First-principles data

compound & system & method & remark & result \\
\hline
H interstitial near the amorphous La$_{2}$O$_{3}$/amorphous SiO$_{2}$ interface & 3.5 Å inside a-SiO$_{2}$ from interface 2, coordinated by 1 O (q = +1) or 1 Si (q = -1) & HISS & one site in one model; a metastable level in HSE06; its depth differs with its charge; the same calculation in HSE06 missed its lab check & E$_{t}$ − E$_{v}$ (0/-1), a-La$_{2}$O$_{3}$ 2.23 eV \\
H interstitial near the amorphous La$_{2}$O$_{3}$/amorphous HfO$_{2}$ interface & within amorphous La$_{2}$O$_{3}$, 0.1 Å off interface 1, attached to 1 O in charge state q = +1, to 1 Hf and 2 La in charge state q = -1 & HISS & one site in one model; a metastable level in HSE06; the H stays a proton, with its electrons on the stack's own atoms; the same calculation in HSE06 missed its lab check & E$_{t}$ − E$_{v}$ (+1/0), a-La$_{2}$O$_{3}$ 4.78 eV; E$_{t}$ − E$_{v}$ (0/-1), a-La$_{2}$O$_{3}$ 2.40 eV \\